Task: estimate the HSE06 result for SrCo2P2O8 (P-1).
Answer: largest sphere-integrated Co moment magnitude 2.60 μB